{"compound": "BaHOBr", "space_group": "P6₃mc, no. 186", "method": "PBEsol+D3(BJ)", "remark": "doubtful", "hole eff. mass (directional harmonic avg.) [m_e]": 1.863}
{"compound": "KNaNb₂O₆", "space_group": "Pmma, no. 51", "system": "m/n superlattice, m = 2, n = 2", "method": "r2SCAN meta-GGA", "remark": "doubtful", "hole eff. mass (directional harmonic avg.) [m_e]": 1.529}